Mn2KRbCl6 in Cmmm, No. 65 was studied in PET-OMat-S (machine-learned potential), where its shear sound speed (polycrystalline) equals 2.311 km s⁻¹ and its θD^el equals 259.5 K.

Within DFT-r2SCAN, Zr4Si5Ge3 in Cm, No. 8 is found to have a shear sound speed (polycrystalline) of 4.009 km s⁻¹ and a θD^el of 509.4 K.

Within DFT-PBEsol, Fe3RuY2 in P63/mmc, No. 194 is found to have a shear sound speed (polycrystalline) of 2.329 km s⁻¹ and a θD^el of 311.6 K.

Within DFT-r2SCAN, CaPb2SnTeS3 in Pm is found to have a shear sound speed (polycrystalline) of 1.906 km s⁻¹ and a θD^el of 208.5 K.

AuAg3S2 in Ibam, No. 72 was studied in DFT-PBEsol (remark: doubtful: it relaxed to a cell whose proportions differ from the given one's by over 8%), where its shear sound speed (polycrystalline) equals 1.061 km s⁻¹ and its θD^el equals 135.9 K.

Within PET-OMAD-S (machine-learned potential), Al2Mo2VNb3 in C2, No. 5 is found to have a shear sound speed (polycrystalline) of 3.093 km s⁻¹ and a θD^el of 411.4 K.

Mg4La4Zn3CdIn4 in P-43m was studied in DFT-PBEsol, where its shear sound speed (polycrystalline) equals 2.219 km s⁻¹ and its θD^el equals 254.7 K.

Ga4PBi2Sb in P-42m, No. 111 was studied in PET-OMat-S (machine-learned potential), where its shear sound speed (polycrystalline) equals 2.034 km s⁻¹ and its θD^el equals 218.5 K.

Sc4SiGeO10 in I-4m2 was studied in MACE-MPA-0 (machine-learned potential), where its shear sound speed (polycrystalline) equals 4.742 km s⁻¹ and its θD^el equals 667.0 K.

CoAgCs2I4Cl2 in C2/m, No. 12 was studied in SevenNet-l3i5+D3(BJ) (machine-learned potential), where its shear sound speed (polycrystalline) equals 1.113 km s⁻¹ and its θD^el equals 114.0 K.

Pt2ScGe in Cmcm, No. 63 was studied in DFT-HSE06, where its shear sound speed (polycrystalline) equals 2.399 km s⁻¹ and its θD^el equals 313.7 K.

Within PET-OMat-S (machine-learned potential), Au8CdInSb6 in Immm is found to have a shear sound speed (polycrystalline) of 1.150 km s⁻¹ and a θD^el of 135.1 K.

Within SevenNet-0 (machine-learned potential), Rh8RuOs in P2/m, No. 10 is found to have a shear sound speed (polycrystalline) of 2.111 km s⁻¹ and a θD^el of 292.9 K.

Within DFT-r2SCAN, Al3Ni3Fe2 in Amm2, No. 38 (remark: doubtful) is found to have a shear sound speed (polycrystalline) of 3.667 km s⁻¹ and a θD^el of 534.6 K.

Within PET-MAD-S 1.6 (machine-learned potential), ReMo2WB8 in Pm is found to have a shear sound speed (polycrystalline) of 4.386 km s⁻¹ and a θD^el of 692.7 K.

WMoS3 in Pm, No. 6 was studied in SevenNet-l3i5 (machine-learned potential), where its shear sound speed (polycrystalline) equals 2.328 km s⁻¹ and its θD^el equals 303.6 K.

Within DFT-PBEsol, Al2In3As4Sb in Imm2, No. 44 is found to have a shear sound speed (polycrystalline) of 2.403 km s⁻¹ and a θD^el of 265.6 K.

Within DFT-PBEsol, NbNi8 in I4/mmm is found to have a shear sound speed (polycrystalline) of 3.149 km s⁻¹ and a θD^el of 471.8 K.

Within DFT-PBEsol, PdCo5 in P4/mmm, No. 123 is found to have a shear sound speed (polycrystalline) of 3.194 km s⁻¹ and a θD^el of 475.9 K.

Within PET-MAD-S 1.6 (machine-learned potential), Zn2Mg3SSe4 in C2, No. 5 is found to have a shear sound speed (polycrystalline) of 2.425 km s⁻¹ and a θD^el of 279.9 K.

EuCa3P2Br2 in Pm, No. 6 was studied in MACE-MPA-0 (machine-learned potential), where its shear sound speed (polycrystalline) equals 2.395 km s⁻¹ and its θD^el equals 259.4 K.

Pd3PtCu2Al2 in Fmm2 was studied in PET-OMAD-S (machine-learned potential), where its shear sound speed (polycrystalline) equals 2.464 km s⁻¹ and its θD^el equals 346.0 K.

Within MACE-MPA-0 (machine-learned potential), BaIrRhGa5 in C2/m is found to have a shear sound speed (polycrystalline) of 1.850 km s⁻¹ and a θD^el of 223.7 K.

Li8Ca2As3P in Pm, No. 6 was studied in PET-OMat-S (machine-learned potential), where its shear sound speed (polycrystalline) equals 3.635 km s⁻¹ and its θD^el equals 456.7 K.

Within SevenNet-l3i5 (machine-learned potential), Zn6Mg2Se3STe4 in Fmm2, No. 42 is found to have a shear sound speed (polycrystalline) of 2.041 km s⁻¹ and a θD^el of 226.9 K.

Within MACE-MPA-0 (machine-learned potential), RhMn4La2B4 in Fmmm, No. 69 is found to have a shear sound speed (polycrystalline) of 2.585 km s⁻¹ and a θD^el of 363.5 K.

Within PET-MAD-S 1.6 (machine-learned potential), W6Si3C2N in P2, No. 3 is found to have a shear sound speed (polycrystalline) of 2.979 km s⁻¹ and a θD^el of 422.6 K.

Mo3TaTi4C6 in P1, No. 1 was studied in PET-MAD-S 1.6 (machine-learned potential), where its shear sound speed (polycrystalline) equals 3.813 km s⁻¹ and its θD^el equals 556.5 K.

Within EAM (force field), W4TaZr in P63mc, No. 186 is found to have a shear sound speed (polycrystalline) of 2.527 km s⁻¹ and a θD^el of 320.3 K.

Mg3Cd5Si4 in P-43m was studied in PET-OMAD-S (machine-learned potential), where its shear sound speed (polycrystalline) equals 2.292 km s⁻¹ and its θD^el equals 276.4 K.

La4N2O3 in C2/m, No. 12 was studied in DFT-PBEsol, where its shear sound speed (polycrystalline) equals 2.450 km s⁻¹ and its θD^el equals 307.3 K.

Within MACE-MPA-0 (machine-learned potential), Ga5AlHf2 in Cmmm, No. 65 is found to have a shear sound speed (polycrystalline) of 2.907 km s⁻¹ and a θD^el of 372.4 K.